When Sc6Ge2SeS3 (space group C2/m) is calculated with r²SCAN, the 4p-projected electron count per Se site in the occupied bands is 4.7, the centre of gravity of the occupied Se 4p states with respect to the Fermi energy is -4.83 eV, the 3p-projected electron count per S site in the occupied bands is 4.8 and the centre of gravity of the occupied S 3p states with respect to the Fermi energy is -5.19 eV. We ran r²SCAN on AgCoS2 (space group R3m) and found that its effective mass of electrons in the (001) plane is 0.44 m_e and its electron effective mass along [001] is 0.42 m_e. We ran r²SCAN on Ag₆Zn₇ (space group #166) and found that its unscreened free-carrier plasma energy ħω_p is 5.26 eV, its minimum principal-axis bare plasma energy ħω_p,min is 4.52 eV, its energy of the lowest-lying plasmon is 8.99 eV, its plasmonic quality factor −ε1/ε2 at 633 nm is 0.60, its solar absorptance αs (opaque) is 29 % and its light transmittance τv of a 10 nm layer is 16 %. We ran r²SCAN+U on Sr₂YFe₃O₈ (space group #123) and found that its pressure derivative of the band gap is -45.3 meV/GPa, its theoretical hydrostatic deformation potential of the gap (dE_g/dlnV) is 6.56 eV, its theoretical logarithmic volume derivative of the minimum direct bandgap is 5.19 eV, its normalized volume derivative of the magnetic moment, (V/M)(dM/dV) is 0.13 and its hydrostatic bulk modulus is 145 GPa. We ran r²SCAN on HfNiRuZn (space group #47) and found that its zinc electric field gradient (Vzz) is -3.03 ×10²¹ V/m², its EFG asymmetry (Zn) is 0.65, its Zn quadrupolar coupling constant CQ (absolute value) is 8.93 MHz and its max. NQR freq. (Zn) is 2.50 MHz. When Sr₃Y₂O₆ (space group #139) is calculated with r²SCAN, the r²SCAN energy gap without spin-orbit interaction is 3.23 eV. When K2Mg(SeO3)2 (space group R-3m) is calculated with r²SCAN, the O quadrupolar coupling constant CQ (absolute value) is 8.41 MHz and the max. NQR freq. (O) is 2.52 MHz. We ran HSE on Ba₅SiO₄Br₆ (space group #15) and found that its theoretical band gap Eg is 5.79 eV. When CaDyCuTe₃ (space group #11) is calculated with r²SCAN+rVV10 (remark: 4f levels left out), the energy above hull (E_hull) is 17 meV per atom, the density is 6.22 g/cc and the spin-orbit-corrected formation energy per atom is -1.325 eV atom⁻¹. We ran r²SCAN on Cs₂TlAlH₆ (space group #225) and found that its density of states effective mass for electrons is 1.6 m_e, its effective DOS Nc (T = 300 K) is 5.1e+19 cm^-3, its energy separation between the two lowest conduction bands is 1.99 eV, its hole mass is 0.40 m_e, its mdh* is 1.1 m_e and its effective DOS Nv (T = 300 K) is 3e+19 cm^-3. We ran r²SCAN on Y₄GaN₃ (space group #194) and found that its theoretical band gap Eg is 0.00 eV. When SrMoO₄ (space group #63) is calculated with r²SCAN, the density of states effective mass for electrons is 1.6 m_e, the effective DOS Nc (T = 300 K) is 5.2e+19 cm^-3, the energy separation between the two lowest conduction bands is 0.31 eV, the hole mass is 4.7 m_e, the mdh* is 5.8 m_e and the effective DOS Nv (T = 300 K) is 3.5e+20 cm^-3. We ran r²SCAN+rVV10 on TlMnSbTe3 (space group P21/m) and found that its Mn spin moment magnitude (with SOC) is 4.26 μ_B. We ran r²SCAN on La2H2TeS (space group P-3m1) and found that its CBM effective mass is 0.44 m_e. We ran r²SCAN on Ca₂Rh₅GaGe₂ (space group #127) and found that its Im ε_inter at ħω = 0.5 eV is 45, its Im ε_inter at ħω = 0.75 eV is 31, its Im ε_inter at ħω = 1 eV is 36, its Im ε_inter at ħω = 1.25 eV is 26, its Im ε_inter at ħω = 1.5 eV is 19 and its Im ε_inter at ħω = 2 eV is 22. When Y2In9Sn (space group P4/mmm) is calculated with r²SCAN, the Y-4d N(EF) per eV per Y atom is 0.61, the In-5s N(EF) per eV per In atom is 0.11, the In-5p N(EF) per eV per In atom is 0.28, the Sn-5s N(EF) per eV per Sn atom is 0.073 and the Sn-5p N(EF) per eV per Sn atom is 0.42.